{"formula": "3R-MoSSe", "sg": "R3m, #160", "case": "freestanding sheet, layer count 2", "xc": "LDA", "remark": "doubtful", "ionization potential [eV]": 4.91}
{"formula": "W3GeSi5", "sg": "Cm, #8", "case": "point defect Ga_Si (site 1 of 5), 1 of 15 replaced", "xc": "PBEsol", "lattice constant a [Å]": 8.551, "lattice constant b [Å]": 3.220, "lattice constant c [Å]": 9.677, "mean distance from the doped site to its 10 nearest neighbours [Å]": 2.651, "change in volume per atom [%]": 0.588}
{"formula": "BaSnS2", "sg": "P2_1/c, #14", "case": "(010) facet, 6.0 Å thick film", "xc": "r2SCAN", "computed band gap [eV]": 2.31, "expt.": "bulk BaSnS2 (monoclinic, P21/c): band gap 2.4 eV"}
{"formula": "Si2GeC", "sg": "P-4m2, #115", "case": "point defect Si_Ge^0, relative to the pure elements, supercell of 32 atoms", "xc": "SevenNet-0 (machine-learned potential)", "remark": "doubtful: it relaxed to a cell whose proportions differ from the given one's by over 8%", "formation energy [eV]": 0.17}
{"formula": "AgCu", "sg": "P4/nmm", "case": "(110) surface, 4.0 Å film", "xc": "PET-OMAD-S (machine-learned potential)", "surface energy [J/m2]": 1.39}
{"formula": "low cristobalite (SiO2)", "case": "(001) facet, 8.6 Å thick film", "xc": "PBE+D3", "remark": "doubtful: it includes the strain energy of another functional's geometry", "surface energy [J/m2]": 2.11, "expt.": "SiO2 (amorphous): mean surface energy 0.259 J/m² (296 K, surface enthalpy, dried precipitated silica gel, heat of solution calorimetry)"}
{"formula": "K2NaAlAs2", "sg": "Ibam, #72", "case": "(010) facet, 7.6 Å thick film", "xc": "LDA", "electron affinity [eV]": 1.52}
{"formula": "ordered Ga0.5Al0.5Sb", "sg": "P3m1, #156", "case": "(11-20) facet, 8.8 Å thick film", "xc": "PBEsol", "remark": "doubtful: it includes the strain energy of another functional's geometry", "surface energy [J/m2]": 0.52}
{"formula": "SnSiO4", "sg": "C2", "case": "(100) surface, 5.0 Å film", "xc": "PBE", "mean distance to the nearest neighbour [Å]": 1.743, "distance between the film's outermost nuclei [Å]": 4.605, "shortest distance between two atoms [Å]": 1.599}
{"formula": "rock-salt ScN", "sg": "Fm-3m", "case": "Zr substituting for Sc, 1 in 16", "xc": "PBE", "lattice constant a [Å]": 4.521, "mean distance from the doped site to its 6 nearest neighbours [Å]": 2.243, "change in volume per atom [%]": 0.248}
{"formula": "hexagonal WO3", "sg": "P6/mmm, #191", "case": "(11-20) facet, 4.9 Å thick film", "xc": "PBE", "work function [eV]": 5.74, "expt.": "WO3 (P21/c): work function 6.8 eV (photoemission spectroscopy)"}
{"formula": "ordered NbAs0.75P0.25", "sg": "Cm, #8", "case": "(010) facet, 3.4 Å thick film", "xc": "r2SCAN", "surface energy [J/m2]": 1.85}
{"formula": "tetragonal scheelite BiVO4", "xc": "r2SCAN", "computed smallest direct gap [eV]": 2.464}
{"formula": "Sn5C3", "sg": "P-43m, #215", "case": "point defect Bi_Sn (4-fold site), 1 of 20 replaced", "xc": "optB88-vdW", "substitution energy [eV]": 0.33}
{"formula": "Mg2CdZnO4", "sg": "Pm", "case": "Li substituting for Zn, under -1% of biaxial strain in the (001) plane (on the ordered crystal's own axes), 1 in 4", "xc": "PBE", "remark": "doubtful: the moment doesn't fit the electron count, so bands are partly filled on this k-mesh", "net spin moment of the cell [μB]": 0.803, "largest spin moment on one atom [μB]": 0.169}
{"formula": "AlCu", "sg": "R-3m, #166", "case": "point defect Ga_Al, 1 of 16 replaced", "xc": "PBEsol", "lattice constant a [Å]": 2.744, "lattice constant c [Å]": 12.16, "mean distance from the doped site to its 12 nearest neighbours [Å]": 2.664, "change in volume per atom [%]": 0.113}